When trigonal strontium calcium oxide Sr2CaO3 [P-3m1, no. 164] is calculated with r2SCAN+rVV10, the E_f is -3.1 eV/atom.

We ran r²SCAN on the (-314) surface of Mg8Hg3GeS12 [P1] and found that its surface formation energy is 0.5 J m-2.

We ran r²SCAN on the (001) surface plane of triclinic Mn-Co-Ru compound Mn3CoRu9 [P1, no. 1] and found that its surface formation energy is 2.6 J m-2.

We ran r2SCAN+rVV10 on Cr2TiO8 [C2/m] and found that its net spin moment is 0.0 Bohr magnetons per atom.

We ran r²SCAN on the (010) surface plane of orthorhombic Ti-Rh-Al compound Ti8Rh7Al15 [Imm2, no. 44] and found that its surface formation energy is 2.1 J m-2.

We ran PBEsol on Heusler Ru2VGa and found that its net spin moment is 0.0 Bohr magnetons per atom.

When orthorhombic Zr2O(PO4)2 [Cmce, no. 64] is calculated with r²SCAN, the E_f is -3.1 eV/atom.

We ran r²SCAN on KU2O6 [Fm-3m] (remark: the magnetic order is undecided) and found that its net spin moment is 0.1 Bohr magnetons per atom.